At the HSE level, α-NaFeO2-type SrHfN2 [R-3m] shows a calculated direct band gap of 1.86 eV and a calculated band gap including spin-orbit coupling of 1.13 eV.
At the r²SCAN level, cubic Mn3Pd [Pm-3n] shows a largest atom-resolved magnetic moment of 3.74 μ_B, a volume magnetization μ0M of 0.00 T, a magnitude of the spin polarization at the Fermi level of 0.00 % and an energy of the lowest non-ferromagnetic order relative to the ferromagnetic state of -308 meV per magnetic atom.
According to r2SCAN+rVV10, monoclinic Rb2K4Mg3Si3Te6Se6 [C2] has a net magnetic moment μ of 0.00 μ_B/atom.
According to r²SCAN, orthorhombic SrO2 (strontium dioxide) [Pna2_1] has a mass density of 4.50 g/cm3, a formation energy with respect to competing phases of -100 meV per atom and a cohesive energy of 4.59 eV atom⁻¹. Experiment gives SrO2 (tetragonal, I4/mmm) a density of 4.71 g/cm³ (X-ray density).
According to r²SCAN, Ti12Ta12CuC12 [Pm] (no spin) has a mass density of 9.83 g/cm3, a cohesive energy of 7.30 eV atom⁻¹ and a density of states at the Fermi level of 0.588 per eV per atom.
At the r²SCAN level, the (110) surface of Zr3P [P42/n] shows an E_surf of 1.82 J/m^2.
At the r2SCAN+rVV10 level, Na2Y2Hg3 [I4/mmm] shows a G-modulus of 14 GPa and an elastic modulus (E) of 35 GPa.
According to r²SCAN, orthorhombic YScZr4V6N6 [Pmm2] has a net magnetic moment μ of 0.00 μ_B/atom.
At the r2SCAN+U+rVV10 level, triclinic Cu14MgO16 [P-1] shows a bulk modulus B of 121 GPa.
At the G0W0@r2SCAN level, trigonal Mo3S8 [P3m1] (start: r²SCAN) shows a lowest direct r2SCAN+G0W0 bandgap of 1.99 eV and an Eg,dir − Eg (G0W0 on r2SCAN) of 0.00 eV.
According to G0W0@r2SCAN, orthorhombic La2YAlO6 [Cmc2_1] has a calculated G0W0 band gap of 6.53 eV.
At the r2SCAN+rVV10 level, monoclinic Ag2CdSnSe4(010) surface [Pc] shows an E_surf of 0.31 J/m^2.